Simulation summary

r²SCAN+rVV10 gives aniline adsorbed on amorphous Si3N4 with 4.3 F and 4.3 NH per nm² (molecular adsorption, coverage 0.86 nm⁻²) (remark: one small patch, and a learned potential made the glass; the surface is metastable, as it has a lower form) a shortest bond length between an N atom of the adsorbate and an Si atom of the surface of 2.12 angstrom, a shortest H-bond length, N-H···N, measured from the adsorbate's H to the acceptor N of 2.04 angstrom, a maximum change in C–N bond length upon adsorption of 0.045 angstrom and a maximum change in N–H bond length upon adsorption of 0.018 angstrom.